Simulation summary

Calculations on a Fe substitutional on C (Fe_C) in zincblende silicon carbide (Q = +3 e, N_unpaired = 3, Fe shifted off the lattice site (quasi-interstitial with adjacent vacancy), free-carrier scattering omitted, N_defect = 1 x 10^20 cm^-3) with HSE06 (partly with r2SCAN force constants) + T-matrix and Boltzmann transport (remark: the same calculation in r2SCAN missed its lab check on dopants that give free carriers; the defect's scattering is probably a little low; leaves out scattering by the defect's spin or reorientation; may not be converged in the phonon mesh; from a small supercell, whose images affect the defect strongly) yield a reduction of the lattice thermal conductivity at 300 K of 67 % and an added thermal resistivity at 300 K of 3.7 m K/kW.
With PBEsol (partly with r2SCAN force constants) + T-matrix and Boltzmann transport, we obtain for an As substitutional on O (As_O) in indium gallium zinc oxide [R3m, #160] (ordered model, O site with 1 Ga and 3 Zn neighbors, q = -1, defect density 1e20 cm⁻³, without phonon-carrier scattering, isotropic average) (remark: the same calculation in r2SCAN missed its lab check on dopants that give free carriers; the defect's scattering is probably a little low; the change in the bonds probably reaches beyond the atoms calculated; the real, disordered material conducts heat much less well; probably a little high, from the phonon mesh) a reduction of the lattice thermal conductivity at 300 K of 29 % and an added thermal resistivity at 300 K of 18 m K/kW.
With PBEsol (partly with r2SCAN force constants) + T-matrix and Boltzmann transport, we obtain for a Li substitutional on Ga (Li_Ga) in wurtzite gallium nitride (neutral defect with 2 unpaired electrons, concentration 1 × 10²⁰ cm⁻³, directionally averaged) (remark: the same calculation in r2SCAN missed its lab check; leaves out scattering by the defect's spin or reorientation; the change in the bonds probably reaches beyond the atoms calculated; from a small supercell, whose images affect the defect strongly; sensitive to a small gap between the defect's levels) a reduction of the lattice thermal conductivity at 300 K of 59 % and an added thermal resistivity at 300 K of 6.4 m K/kW.
Calculations on a W substitutional on Ga (W_Ga) in beta-gallium oxide (six-fold coordinated Ga site, charge +2, 1 unpaired spin, without free-carrier scattering, 1e20 cm⁻³, directional average) with HSE06 (partly with r2SCAN force constants) + T-matrix and Boltzmann transport (remark: the same calculation in r2SCAN missed its lab check on dopants that give free carriers; the defect's scattering is probably a little low; leaves out scattering by the defect's spin or reorientation; probably a little high, from the phonon mesh) yield a reduction of the lattice thermal conductivity at 300 K of 20 % and an added thermal resistivity at 300 K of 16 m K/kW.